Calculated properties

1. Mg9ZnIn2 (P4/mmm, #123): DFT (r2SCAN) unscreened plasma energy of free electrons 7.41 eV, least unscreened plasma energy over polarisations 7.09 eV, lowest plasmon 11.39 eV, plasmonic quality −ε1/ε2 at 633 nm 2.3, sunlight absorbed by an opaque piece 14 %, daylight through a 10 nm film 21 %
2. HfTiMnFe (F-43m, #216): DFT (r2SCAN) electrons per atom (filled shells, Fe 3d) 6.8, band centre from the Fermi level (filled shells, Fe 3d) -2.15 eV